Calculated properties

PBEsol predicts that Ba2Cu2CoO2S2 in I4/mmm, no. 139 (remark: without LO-TO splitting) has a highest Γ-point phonon frequency of 497 cm⁻¹. PET-OMat-S (machine-learned potential) gives HfTi2V6Mn3 in Immm, no. 71 (-3.6% (001) biaxial strain, out-of-plane dimension fixed) (remark: without LO-TO splitting) a highest Γ-point phonon frequency of 330 cm⁻¹. r2SCAN gives Ag2HgSnS2Se2 in Fmm2, no. 42 (biaxially strained by +1.2% in the (001) plane) (remark: without LO-TO splitting) a highest Γ-point phonon frequency of 311 cm⁻¹. MACE-MPA-0 (machine-learned potential) gives HfPd4Au in F-43m, no. 216 (remark: without LO-TO splitting) a highest Γ-point phonon frequency of 311 cm⁻¹. PBEsol gives Ga8PAs6Sb in R3m (remark: without LO-TO splitting) a highest Γ-point phonon frequency of 352 cm⁻¹. r2SCAN gives Cd2SnSiP4 in I-4, no. 82 (+2.4% (110) biaxial strain, out-of-plane dimension fixed) (remark: without LO-TO splitting) a highest Γ-point phonon frequency of 430 cm⁻¹. GFN1-xTB (tight binding) gives Ga4PAs2Sb in P-4m2, no. 115 (remark: without LO-TO splitting) a highest Γ-point phonon frequency of 301 cm⁻¹. rVV10 gives Cd2MnI5Cl in Cm, no. 8 (under uniaxial strain of +3% in the [100] direction) (remark: without LO-TO splitting) a highest Γ-point phonon frequency of 185 cm⁻¹.